{"compound": "CdZnTe2", "space_group": "R3m", "system": "+0.75% biaxial strain parallel to (0001)", "method": "DFT (PBE)", "volume [Å³/atom]": 33}
{"compound": "β-NaFeO2-type MgSiN2", "method": "HSE06@PBE", "calculated band gap [eV]": 5.5, "measured": "band gap 5.6 eV (X-ray emission and absorption)"}
{"compound": "VTi7", "space_group": "P-6m2", "system": "+2% biaxial strain parallel to (0001)", "method": "GFN1-xTB (tight binding)", "volume [Å³/atom]": 18}
{"compound": "SiO2", "space_group": "Pccn", "system": "+3% biaxial strain in the (100) plane, other dimensions held", "method": "DFT (PBEsol)", "electron effective mass [m_e]": 0.51, "measured": "SiO2 (amorphous): electron mass 0.5 m_e (film, tunnelling effective mass, thermally grown thin oxide, Fowler-Nordheim tunnelling)"}